Calculated properties

With r2SCAN, we obtain for V3MnAl2 (P4mm) an unscreened Drude plasma frequency ħω_p of 2.46 eV, a smallest principal Drude plasma energy ħω_p of 0.46 eV, a lowest-energy plasmon of 17.96 eV, a solar absorptance at zero transmittance of 47 %, a fraction of daylight transmitted by a 10-nm-thick film of 18 % and a bandwidth of hyperbolic dispersion of 0.00 eV.
With r2SCAN, we obtain for MgZrRhPt (F-43m) an unscreened Drude plasma frequency ħω_p of 5.76 eV, a lowest-energy plasmon of 12.42 eV, a solar absorptance at zero transmittance of 41 %, a fraction of daylight transmitted by a 10-nm-thick film of 39 % and a mean ε2 over 800–2500 nm (interband only, no Drude term) of 23.
Calculations on Sr2Mg6RhIr (Fm-3m) with r2SCAN yield an unscreened Drude plasma frequency ħω_p of 4.49 eV, a lowest-energy plasmon of 9.39 eV, a solar absorptance at zero transmittance of 50 %, a fraction of daylight transmitted by a 10-nm-thick film of 34 % and a mean ε2 over 800–2500 nm (interband only, no Drude term) of 6.2.
With r2SCAN, we obtain for CeRuSn (C2/m) an unscreened Drude plasma frequency ħω_p of 1.64 eV, a smallest principal Drude plasma energy ħω_p of 1.26 eV, a lowest-energy plasmon of 13.74 eV, a solar absorptance at zero transmittance of 49 %, a fraction of daylight transmitted by a 10-nm-thick film of 23 % and a bandwidth of hyperbolic dispersion of 0.00 eV.